{"formula": "Zr8C3O2", "sg": "C2/m, no. 12", "xc": "r2SCAN", "electric field gradient Vzz at O [×10²¹ V/m²]": -1.81, "quadrupole asymmetry parameter for oxygen": 0.86, "magnitude of e²qQ/h at the O site [MHz]": 1.12, "highest ν_NQR(O) [MHz]": 0.303}
{"formula": "HgInGaSe4", "sg": "I-4, no. 82", "xc": "r2SCAN+rVV10", "electric field gradient Vzz at In [×10²¹ V/m²]": 2.39, "quadrupole asymmetry parameter for indium": 0.00, "magnitude of e²qQ/h at the In site [MHz]": 44.7, "highest ν_NQR(In) [MHz]": 7.45, "electric field gradient Vzz at Ga [×10²¹ V/m²]": -1.37, "quadrupole asymmetry parameter for gallium": 0.00}
{"formula": "KSrVSe4", "sg": "P21/m", "xc": "r2SCAN+rVV10", "minimum vanadium–selenium bond distance d_min [Å]": 2.26, "minimum strontium–selenium bond distance d_min [Å]": 3.11, "minimum potassium–selenium bond distance d_min [Å]": 3.34}
{"formula": "Rh4Al", "sg": "I4/m", "xc": "r2SCAN", "plasma frequency [eV]": 3.78, "rms Fermi velocity ⟨v_F²⟩^(1/2) [×10⁵ m/s]": 2.59, "interconnect figure of merit ρλ [×10⁻¹⁶ Ω m²]": 9.72, "lowest Drude plasma frequency [eV]": 3.56, "ωp,max [eV]": 4.20, "product of resistivity and electron mean free path along the most favourable axis [×10⁻¹⁶ Ω m²]": 8.35}